Calculated properties

With PBEsol, we obtain for a sheet of Pb2Pt2S3Se5 (remark: doubtful) an electron affinity χ of 5.18 eV.